First-principles data

Crystal  Space group  Method  Remark  Hole mass (harmonic mean over directions) [m_e]
ordered Sc0.875Al0.125N  Cmmm  r2SCAN+rVV10  -  0.357
MgV2I6  C2/m  optPBE-vdW  doubtful  3.574